- NiZn4 [I4/m, no. 87], (110) facet, terminated by Zn over Zn and Ni: r2SCAN work function φ 3.76 eV
- MnFeAl2 [Pmmm], (001) surface, ending in half a plane of Mn over Al: r2SCAN work function φ 3.81 eV
- B2 FeCo, (111) facet, terminated by Fe over Co: r2SCAN work function φ 4.01 eV
- DyFe4Al8 [I4/mmm], (110) surface, ending in 2 Al over 2 Al and DyFe2: r2SCAN work function φ 4.50 eV
- NbRu2Ir [P4/mmm, no. 123], (001) facet, terminated by 2 Ru over NbIr: r2SCAN work function φ 4.53 eV
- SrNi2Ge [P63/mmc, no. 194], (0001) facet, terminated by a half-occupied layer of Sr over Ni: r2SCAN work function φ 2.38 eV
- Mn3Co20B6 [Fm-3m, no. 225], (111) facet, terminated by MnCo6 over Co: r2SCAN work function φ 4.67 eV
- PdPt2 [I4/mmm, no. 139], (001) facet, terminated by a half-occupied layer of Pd over Pt: r2SCAN work function φ 4.56 eV
- Mg4Rh7P6 [Im-3m], (100) surface, ending in P over Rh5P4: r2SCAN work function φ 5.08 eV
- ZrNbCo2 [P21/m, no. 11], (100) facet, terminated by ZrNb over 2 Co: r2SCAN work function φ 3.94 eV
- SrPtAs [P63/mmc], (10-10) surface, ending in half a plane of Sr over PtAs: r2SCAN work function φ 2.44 eV
- Mg13Al14 [Im-3m], (100) surface, ending in Al over 4 Al: r2SCAN work function φ 3.90 eV
- PrAuSb2 [P4/nmm], (001) surface, ending in half a plane of Sb over Pr: r2SCAN+rVV10 work function φ 4.80 eV
- Ba12Ga3O4 [Im-3, no. 204], (211) facet, terminated by Ba over Ba2Ga2O2: r2SCAN+rVV10 work function φ 2.37 eV
- YRh2Si2 [I4/mmm], (001) surface, ending in Y over Si: r2SCAN work function φ 2.79 eV
- TiCrP [P-62m], (11-21) surface, ending in CrP over Ti: r2SCAN work function φ 4.21 eV
- Heusler Ni2ZnGe, (111) facet, terminated by a half-occupied layer of Ni over Ge: r2SCAN work function φ 4.64 eV
- BaMg2PtAg [I4mm, no. 107], (110) facet, terminated by a half-occupied layer of Mg over BaPtAg: r2SCAN work function φ 3.18 eV
- BaGaN [C2/m], (20-1) surface, ending in half a plane of Ba over Ba: r2SCAN work function φ 2.33 eV
- CeNi4Si [Cmmm, no. 65], (110) facet, terminated by CeNi over Ni: r2SCAN work function φ 3.31 eV
- ScCo3Si2 [P6/mmm, no. 191], (0001) facet, terminated by 3 Co over ScSi2: r2SCAN work function φ 4.64 eV
- SiB3 [Imma, no. 74], (011) facet, terminated by 2 B over SiB3: r2SCAN work function φ 5.64 eV
- Ba2Sr6Ca3 [R-3m, no. 166], (01-12) facet, terminated by Ca over Sr: r2SCAN work function φ 2.60 eV
- La2Ni5C3 [P4/mbm, no. 127], (110) facet, terminated by a half-occupied layer of Ni over La: r2SCAN work function φ 3.64 eV